Simulation summary

According to HSE, a Fe substitutional on Zr in reidite (ZrSiO4) [I41/a] (1 out of 8) has a calculated largest energy gap near the Fermi level of 2.909 eV, a calculated gap between the highest occupied and lowest unoccupied levels of 0.000 eV, a total spin magnetic moment of the cell of 5.996 μB and a max. atomic spin moment ms of 4.256 μB. In the lab, undoped ZrSiO4 (amorphous) shows a band gap of 6.0 eV.

According to DFT-LDA, a (110)-oriented Ta3WMn2 surface [P4/mmm] (thickness t = 8.7 Å) has a calculated band gap Eg of 0.00 eV.

At the rVV10 level, a 2D form of VTaCSe2 [P3m1] (layer count 1) (remark: doubtful) shows an electron work function of 4.93 eV.

According to HSE, the (001) surface of Ti2Nb3N5 [C2/m] (9.7 Å film) (remark: doubtful: it includes the strain energy of another functional's geometry) has a surface energy per unit area of 1.87 J/m².

According to r²SCAN, Sb substituting for Te in CsAcTe2 [R-3m] (7.14% Sb) (remark: doubtful: the cells may be in different spin or electronic states, so their differences needn't come from the stated change) has an average distance from the dopant site to its 3 nearest neighbors of 3.381 Å.

According to r²SCAN, a Cl substitutional on S (next to 3 Ti) in TiPtS4 [P-3m1] (1 out of 16) has an electronic density of states near the Fermi level (within about 0.4 eV) of 0.314 states/eV per atom.

According to HSE, Be2MgZnGe4N8 [Pm] has a me* of 0.26 m_e.

According to PBEsol+DMFT, a Ba substitutional on La in low-temperature orthorhombic La2NiO4 (12.5% Ba substitution) has a largest long-lived d-shell local moment in the paramagnetic state of 1.609 μB and a maximum instantaneous local moment of a d shell of 1.754 μB.

At the HSE03 level, a (11-20)-oriented InGa3N2As2 surface [P3m1] (thickness t = 5.4 Å) shows an EA of 4.24 eV.

According to HSE, a (010)-oriented Li2NbO3 surface [C2/m] (thickness t = 4.4 Å) has a calculated minimum direct energy gap of 3.791 eV.

At the BLYP level, a (100)-oriented La2Ir2Ni surface [Immm] (thickness t = 8.5 Å) shows an electronic density of states near the Fermi level (within about 0.2 eV) of 0.998 states/eV per atom.

According to AM05, Pd9Sn2Pb [P-3m1] has a mean atomic volume of 15.9 A^3/atom.

At the r²SCAN+rVV10 level, a (100)-oriented CaMnOS surface [Cmc21] (thickness t = 7.5 Å) (remark: not the ground state; doubtful: it includes the strain energy of another functional's geometry) shows a surface energy per unit area of 0.86 J/m².

At the DFT-LDA level, the (10-10) surface of Al5Si [P-62m] (12.7 Å film) (remark: doubtful) shows an electronic density of states near the Fermi level (within about 0.2 eV) of 0.421 states/eV per atom.

At the GGA-PBEsol level, a (010)-oriented slab of Ca2PdAu (thickness ≈ 9 Å, indices referred to the ordered cell, Pt substituted for the outermost Au) shows an electronic density of states near the Fermi level (within about 0.2 eV) of 0.344 states/eV per atom.

According to HSE12, a (100)-oriented FeCu8 surface [I4/mmm] (thickness t = 7.6 Å) (remark: not the ground state; doubtful) has a spin polarization near EF of -0.91 %.

According to PET-MAD-S 1.6 (machine-learned potential), a (010)-oriented PtPd5 surface [C2/m] (thickness t = 8.2 Å) has a surface energy per unit area of 1.83 J/m².

At the HSE level, a neutral Ga monovacancy in Ag4GaSn [C2/m] (periodic cell with 24 atoms) shows an electronic density of states near the Fermi level (within about 0.4 eV) of 0.264 states/eV per atom.

According to r²SCAN, a (11-20)-oriented Ba2TlPCl2 surface [P-6m2] (thickness t = 8.9 Å) has a mean NN distance of 3.023 Å, a slab thickness between the outermost nuclei of 6.630 Å and a minimum nearest-neighbour distance of 2.913 Å.

At the GGA-PBEsol level, a (11-20) film of NbPtCu (about 9 Å thick) shows a cell length a of 2.706 Å, a unit cell dimension b of 7.481 Å, a mean NN distance of 2.564 Å and a z_max − z_min of the atomic positions of 6.799 Å.

At the TPSS level, LaScVAsO8 [I-4m2] shows an optical absorption threshold at 10 per micron of 3.672 eV, a reflectance at 589 nm of 14.64 %, a refractive index n (λ = 589 nm) of 2.240, a k (589 nm) of 0.000, a refractive index n (λ = 193 nm) of 2.180 and a k (193 nm) of 1.299.

According to GGA-PBEsol, a (010) film of MgPdF4 (about 13 Å thick ({110} on the underlying tetragonal axes), with H for the outermost F) has an electron work function of 5.90 eV.

At the SOGGA level, a neutral Mo monovacancy in MoCo3 [I4/mmm] (Mo-rich limit, 32-atom supercell) (remark: doubtful: it includes the strain energy of another functional's geometry) shows a defect formation enthalpy ΔHf of 3.65 eV.

At the PET-OMAD-S (machine-learned potential) level, a Ti substitutional on Sc in ScZrRh2 [P4/mmm] (1 out of 8) shows a substitutional energy of 0.73 eV.

At the r²SCAN+SOC level, Hf3Zr2C2N3 [I4mm] shows an electronic density of states near the Fermi level (within about 0.2 eV) of 0.239 states/eV per atom.

At the r²SCAN+rVV10 level, a (11-20)-oriented YScCu2O4 surface [P-3m1] (thickness t = 6.7 Å) shows an EA of 1.75 eV.

At the mBEEF level, BaN3Cl [P21/m] shows a median energy of optical excitations of 8.675 eV.

At the HSE level, a Cd substitutional on Rh in CsCl-type RhIn (1 out of 16) shows a substitutional energy of 2.63 eV.

At the HISS level, Mg3Pd2Ag3 [P-62m] shows an electronic density of states near the Fermi level (within about 0.4 eV) of 0.266 states/eV per atom.

At the WC level, Sr4Ni4SbAs3N2 [P1] (remark: doubtful: it includes the strain energy of another functional's geometry) shows an enthalpy of formation of -0.73 eV atom⁻¹.

According to GGA-PBEsol, a neutral C interstitial in MgCu6Al [P-6m2] (24-atom cell) has an electronic density of states near the Fermi level (within about 0.4 eV) of 0.283 states/eV per atom.

At the HSE06+D3 level, In5GaSe3S3 [Cm] shows a calculated minimum direct energy gap of 1.551 eV.